Calculated properties

formula  space group  functional  result
hexagonal SnGaPt2  No. 187  r2SCAN meta-GGA  principal component of the electric field gradient at the gallium site 3.92 ×10²¹ V/m²; quadrupole asymmetry parameter for gallium 0.00; Ga NQCC (absolute value) 16.2 MHz; highest Ga NQR frequency 8.10 MHz; principal component of the electric field gradient at the tin site 6.24 ×10²¹ V/m²; quadrupole asymmetry parameter for tin 0.00
monoclinic AgMg11La  No. 12  r2SCAN meta-GGA  principal component of the electric field gradient at the lanthanum site 2.90 ×10²¹ V/m²; quadrupole asymmetry parameter for lanthanum 0.14; La NQCC (absolute value) 14.5 MHz; highest La NQR frequency 3.09 MHz; principal component of the electric field gradient at the silver site -2.68 ×10²¹ V/m²; quadrupole asymmetry parameter for silver 0.20
EuInF6  Fm-3m  r2SCAN meta-GGA  principal component of the electric field gradient at the indium site 0.23 ×10²¹ V/m²; quadrupole asymmetry parameter for indium 0.00; In NQCC (absolute value) 4.21 MHz; highest In NQR frequency 0.702 MHz; principal component of the electric field gradient at the fluorine site 9.07 ×10²¹ V/m²; quadrupole asymmetry parameter for fluorine 0.03
monoclinic C8H5Cl2NO  No. 14  r2SCAN+rVV10  principal component of the electric field gradient at the oxygen site -13.4 ×10²¹ V/m²; quadrupole asymmetry parameter for oxygen 0.28; O NQCC (absolute value) 8.32 MHz; highest O NQR frequency 2.46 MHz; principal component of the electric field gradient at the nitrogen site -6.39 ×10²¹ V/m²; quadrupole asymmetry parameter for nitrogen 0.36